Simulation summary

monoclinic Cd2In3MgSc6 in C2/m / r2SCAN meta-GGA / electronic density of states near the Fermi level (within about 0.4 eV) 0.726 states/eV per atom / arithmetic mean of the Voigt and Reuss shear moduli 34.59 GPa / Hill Young's modulus EH 89.23 GPa / Poisson's ratio from the Hill-averaged bulk and shear moduli 0.290 / aggregate compressional wave velocity VP 4.659 km s⁻¹ / polycrystalline shear wave velocity 2.535 km s⁻¹
O in Cmme / DD-RSH-CAM / calculated band-gap energy 1.8 eV
C16H10O4S10 in P-1 / HSE06+D3(BJ) / calculated smallest direct gap 1.502 eV
orthorhombic PdSi2Zr2 in Immm, at 1.5 GPa / r2SCAN meta-GGA / volume 17 Å³ per atom
tetragonal Al4B2P3Sb3 in P-4m2 / PET-MAD-S 1.6+D3(BJ) (machine-learned potential) / formation energy per atom -0.1 eV per atom
cubic Co2O3 in Ia-3 / DFT (PBEsol) / incompressibility 260 GPa
triclinic CGe10SiSn4 in P1, -0.75% biaxial strain in the (001) plane / HSE06 hybrid DFT / calculated smallest direct gap 0.201 eV
orthorhombic Ti7W5 in Cmmm / r2SCAN meta-GGA / volume 16 Å³ per atom
monoclinic Te4V2Zr in C2/m / r2SCAN meta-GGA / net magnetic moment μ 0.0 μB/atom
triclinic Al4As3B2N2P in P1, at 15 GPa / r2SCAN meta-GGA / median optical transition energy 5.457 eV
KIrSe2 in R-3m, on the lattice of KIrS2 / evGW@r2SCAN / calculated smallest direct gap 2.201 eV
MnCuZn6 in P4/mmm, +1% biaxial strain in the (001) plane / PBEsol+SOC / electronic density of states near the Fermi level (within about 0.2 eV) 0.332 states/eV per atom / maximum atom-resolved spin moment 2.979 μB / magnitude of the largest atomic orbital magnetic moment 0.012 μB
Ba5LiZn4 in P4/mmm / WC / volume 31 Å³ per atom
SnPb4S2Te3 in I4mm, +1.6% biaxial strain in the (001) plane / HSE06 hybrid DFT / volume 32 Å³ per atom
tetragonal CCl6Sr6Te in P4/mmm / SevenNet-0 (machine-learned potential) / volume 32 Å³ per atom
tetragonal B2Fe2Mn in P4/mbm / DFT-LDA / lowest q = 0 optical phonon frequency ν_opt (minus sign if imaginary) 97.95 cm-1